Computed values

With r2SCAN+U, we obtain for Ni2CoMoO6 (P-1) a ΔEf of -1.5 eV atom⁻¹.
With r2SCAN+rVV10, we obtain for Se6 Sn1 Ti2 (P-31m) a computed band gap Eg of 0.0 eV.
With r2SCAN meta-GGA, we obtain for Ga1 O4 P1 (P21) an incompressibility of 20 GPa.
Calculations on Cr5 S8 (C2/m) with r2SCAN meta-GGA yield a computed band gap Eg of 0.0 eV.
Calculations on Ta4Mo2Fe7 (R-3m) (double counting: fixed, bands: pbesol, kelvin: 600) with PBEsol+DMFT at 600 K with a fixed double counting yield a smaller of the magnetic-ion shares of the valence and conduction band edge states in DMFT, taken as 0 when no gap exists or a wide band sets it of 0.00 %.
Calculations on Bi1 Cu1 O3 (R3c) with r2SCAN meta-GGA yield a volume per atom of 12 Å^3/atom.
With r2SCAN meta-GGA, we obtain for Ge1 Hf6 (P1) a net spin moment of 0.0 μB/atom.
Calculations on Cu3 O5 Zn2 (P42/mmc) with r2SCAN meta-GGA yield a site magnetic moment (max.) of 0.63 μB, a spontaneous magnetization of 0.00 T and a magnetic energy difference ΔE = E_other − EFM (lowest-energy other order) of -24 meV per magnetic atom.
Calculations on Co1 Cu1 O2 Rb1 (P-421m) with r2SCAN+U yield a site magnetic moment (max.) of 2.50 μB, a spontaneous magnetization of 0.00 T and a magnetic energy difference ΔE = E_other − EFM (lowest-energy other order) of -22 meV per magnetic atom.
Calculations on Mg3Fe9O16 (I-42d) with r2SCAN+U yield a ΔEf of -2.0 eV atom⁻¹.
Calculations on Na10CaIn8TiS20 (P2) with HSE06 hybrid DFT yield a volume per atom of 21 Å^3/atom.
With r2SCAN meta-GGA, we obtain for Cr2 Ga3 Si1 (Fmmm) a crystallographic density Dx of 5.87 g/cm^3, an E_hull (compound itself excluded from the hull) of 169 meV atom⁻¹, an E_coh per atom of 3.34 eV atom⁻¹ and a DOS at the Fermi level of 0.39 per eV per atom.
Calculations on B4 Be4 H21 Li1 (P4/nmm) with r2SCAN meta-GGA yield a G-modulus of 2 GPa and an elastic modulus of 4 GPa.
With r2SCAN meta-GGA, we obtain for HgNb2O6 (Pbcn) a G-modulus of 38 GPa and an elastic modulus of 103 GPa.
Calculations on As2 La1 Ti1 (P21/m) with r2SCAN+rVV10 (remark: the magnetic order is undecided) yield a site magnetic moment (max.) of 0.67 μB, a spontaneous magnetization of 0.10 T and a modulus of the electron spin polarization P(EF) of 62 %.
Calculations on InGeTe (R-3m) with r2SCAN+rVV10 yield a volume per atom of 31 Å^3/atom.
Calculations on Bi1 Ge1 Ta6 (P4/nmm) with r2SCAN meta-GGA yield a volume per atom of 19 Å^3/atom.
With r2SCAN+U, we obtain for O5 Ti2 Y1 (C2/c) a net spin moment of 0.0 μB/atom.
Calculations on Au1 Mn2 (I4/mmm) with r2SCAN meta-GGA yield a G-modulus of 55 GPa and an elastic modulus of 141 GPa.
With r2SCAN+rVV10, we obtain for Cd1 Ga1 I3 Te1 (Cm) a ΔEf of -0.5 eV atom⁻¹.
Calculations on the (201) face of F4 Rb1 Ti1 (P4/nmm) with r2SCAN meta-GGA yield a surface formation energy of 0.4 J/m².
With r2SCAN meta-GGA, we obtain for the (110) face of Cu1 Ni1 Si2 V2 (Pmn21) a surface formation energy of 2.3 J/m².
With r2SCAN+U, we obtain for O6 Tc2 V1 (P42/mnm) a largest altermagnetic band splitting of 0.23 eV, an average altermagnetic spin splitting of 0.031 eV and an energy by which the lowest altermagnetic ordering is favored over its best non-AM competitor of 0.8 meV per magnetic atom.
With r2SCAN meta-GGA, we obtain for ThFe6Ni6 (P4/nmm) a site magnetic moment (max.) of 2.92 μB, a spontaneous magnetization of 1.39 T, a modulus of the electron spin polarization P(EF) of 50 % and a magnetic energy difference ΔE = E_other − EFM (lowest-energy other order) of 77 meV per magnetic atom.